Computed values

We ran RPBE//rev-vdW-DF2 on adsorbed HCO on ZrSi2(021) (axes c < a < b) with Si termination (remark: the same calculation in rev-vdW-DF2 missed its lab check) and found that its formation energy relative to CH4(g), H2O(g) and H2(g) is 1.78 eV.

We ran rev-vdW-DF2 on CH2 adsorbed on (111)-oriented iridium after prior adsorption of 1.9 C₅H₅ groups per nm² (1.61 nm² surface supercell) (remark: this method missed its lab check on clean surfaces; an adsorbed state may be short-lived; the layer has a lower arrangement that the search missed) and found that its formation energy (reference species: CH4(g), H2(g)) is 0.73 eV.

We ran optB88-vdW//rev-vdW-DF2 on atomic O adsorbed on Ni-terminated δ-Ni2Si(100) (axes b < a < c) precovered with 13.4 Si per nm² (1.05 nm² cell) (remark: the same calculation in rev-vdW-DF2 missed its lab check on clean surfaces) and found that its formation energy (reference species: H2O(g), H2(g)) is -1.70 eV and its coverage-induced change in adsorption energy from the clean surface (positive if weaker) is -1.34 eV.

When cyclo[CCHCHCHCH] adsorbed on Si-terminated NiSi2(111) precovered with 15.6 Si per nm² (1.15 nm² surface supercell) is calculated with RPBE//rev-vdW-DF2 (remark: the same calculation in rev-vdW-DF2 missed its lab check on clean surfaces; the surface itself rearranges; the layer rearranges into a lower form than its reference), the formation energy (reference species: CH4(g), H2(g)) is 6.51 eV.

We ran hybrid DFT (HSE06) on N on O's site in amorphous Ga-Zn oxide (Ga:Zn = 2:1) (at an O site originally bonded to Ga at 1.83 Å, Ga at 1.84 Å, Zn at 2.02 Å, Fermi level at the conduction band minimum, against ½N2 and ½O2) (remark: a learned potential made the glass; not checked against measurements, and a related check on crystals missed; one site in one model) and found that its defect formation energy, q = +1 is 6.53 eV and its defect formation energy, q = -1 is 3.84 eV.

We ran RPBE//rev-vdW-DF2 on Ru(Me-amd)2 adsorbed on Al/Ru-terminated RuAl(110) (Me-amd: N,N'-dimethylacetamidinate) (remark: the same calculation in rev-vdW-DF2 missed its lab check) and found that its E_f (vs. Ru(s), CH4(g), NH3(g), H2(g)) is 10.99 eV.

We ran r²SCAN+rVV10//rev-vdW-DF2 on SiH3 adsorbed on Ni/Si-terminated NiSi(111) precovered with 1.9 (EtCp) per nm² (1.54 nm² surface supercell) (remark: the same calculation in rev-vdW-DF2 missed its lab check on clean surfaces) and found that its formation energy (reference species: SiH4(g), H2(g)) is -0.95 eV.

When near-interfacial H_i defect in an a-Al2O3/a-Si3N4 stack (3.8 Å inside a-Si3N4 from interface 2, coordinated by 1 N (q = +1) or 1 Si (q = -1), EF = EV of a-Si3N4, H2 molecule reference) is calculated with hybrid DFT (HSE06) (remark: one site in one model; not checked against measurements), the formation energy (q = +1) is -2.11 eV.